Calculated properties

Formula & System & Theory & Remark & Result \\
\hline
Cu_6 cluster on an h-BN monolayer & lowest-lying isomer found, unreacted with the support & rev-vdW-DF2 & the same calculation in r2SCAN+rVV10 missed its lab check & binding energy per atom relative to isolated adatoms (positive = bound) 1.67 eV; E$_{detach}$ (one atom to an isolated adatom) 2.46 eV; energy per atom relative to the bulk metal 1.57 eV; average binding energy per atom of the supported cluster, free-atom reference (positive = bound) 2.03 eV; E_4 + E_2 − E$_N$ (adsorbed clusters, N the total number of atoms) 1.98 eV; E_3 + E_3 − E$_N$ (adsorbed clusters, N the total number of atoms) 2.94 eV \\
cubic In$_2$O$_3$ & N–Ga complex (N$_{O}$–Ga$_{In}$), charge -1, C1 symmetry, local vibrational mode: the only one & DFT-r2SCAN & its lab check passed, but had no case like this & harmonic wavenumber ν̃ 695 cm-1; harmonic frequency ω with nitrogen-15 substituted for the defect's nitrogen-14 atom 677 cm-1 \\